compound  case  theory  remark  result
XeF2 adsorbed on θ-TaN(0001), with a full layer of NH in the places of the next N  coverage 1.12 per nm², reacted: split into Xe (unbound) and 2 × HF (with H from the surface, unbound), 2 Xe-F bonds opened  r2SCAN+rVV10  an idealized termination  net Bader charge on the adsorbate's original atoms -1.53 e; work function change on adsorption 1.84 eV
trisilylamine (TSA) on the bare palladium (111) surface  coverage 0.95 per nm², reacted: split into Si3NH6 (on Pd) and 3 × H (on Pd), 3 Si-H bonds opened  r2SCAN+rVV10  -  net Bader charge on the adsorbate's original atoms 1.38 e; work function change on adsorption -0.44 eV
H2 adsorbed on bare β-Si3N4(0001)  coverage 0.67 per nm², reacted: split into H (on N) and H (on Si), 1 H-H bond opened  r2SCAN+rVV10  the surface is metastable, as it has a lower form  net Bader charge on the adsorbate's original atoms -0.27 e; vacuum level shift on adsorption -0.13 eV